{"compound": "Pb2CuPtLa", "space_group": "P4/nmm, #129", "method": "r2SCAN", "density ρ [g/cm³]": 11.37, "ΔE vs. competing phases [meV/atom]": 105, "atomization energy per atom [eV per atom]": 4.33, "DOS(E_F) [per eV per atom]": 0.36}
{"compound": "Au3Ca2Ba", "space_group": "Cmcm, #63", "method": "PBE", "formation energy per atom [eV per atom]": -0.8}